We ran N12-SX on the (0 0 1) facet of IrSbTe (P2₁3) (9.6 Å thick film) and found that its calculated lowest direct bandgap is 0.850 eV. When the (1 1 0) facet of InBi₃Se₆ (Cmc2₁) (8.9 Å thick film) is calculated with HSE12s, the calculated lowest direct bandgap is 2.160 eV. When the (1 1 0) facet of lithium zinc orthogermanate (Pmn2₁) (8.2 Å thick film) is calculated with HISS, the calculated lowest direct bandgap is 5.748 eV. We ran HSE06 on the (010) surface of HfTi2SiO8 (Imm2) (9.7 Å film) and found that its calculated lowest direct bandgap is 2.804 eV. We ran HSE06+D3(BJ) on Pt3PdSe8 (R-3m) (remark: doubtful) and found that its calculated lowest direct bandgap is 0.739 eV. We ran PBEsol on the (1 0 0) facet of ordered Mg₀.₄Zn₀.₆Te (I4̄m2) (4.4 Å thick film) and found that its calculated lowest direct bandgap is 2.340 eV. When the (100) surface of MgSbSe2I (C2/m) (19.8 Å film) is calculated with HSEsol, the calculated lowest direct bandgap is 1.516 eV. When the (1 0 0) facet of GaZn₂NO₂ (Cmc2₁) (9.6 Å thick film) is calculated with HSE06, the calculated lowest direct bandgap is 2.888 eV. We ran BEEF-vdW on the (001) surface of RhTaO4 (P2/c) (5.1 Å film) and found that its calculated lowest direct bandgap is 0.670 eV. When a sheet of LaFAt2 (R3m) (4 layers) is calculated with HSE06+D3, the calculated lowest direct bandgap is 3.105 eV. When the (010) surface of Sc2Te3 (P21/m) (8.1 Å film) is calculated with HSE06, the calculated lowest direct bandgap is 1.786 eV. We ran HSE06 on ScGeBiTe₄ (R3m) and found that its calculated lowest direct bandgap is 1.210 eV. When the (0 1 0) facet of GaIn₄AsSb₄ (Imm2) (9.0 Å thick film) is calculated with PBEsol, the calculated lowest direct bandgap is 0.482 eV. We ran LDA on the (100) surface of LaZnSi (I-4m2) (4.2 Å film) (remark: doubtful: the gap is so narrow that the bands may be crossed or inverted) and found that its calculated lowest direct bandgap is 0.210 eV. When a nanosheet of Ga₆Se₅S (Cm) (2-layer slab) is calculated with GLLB-SC, the calculated lowest direct bandgap is 2.701 eV. We ran r²SCAN on the (0 0 1) facet of CaLiAs (Pnma) (3.9 Å thick film) and found that its calculated lowest direct bandgap is 1.212 eV.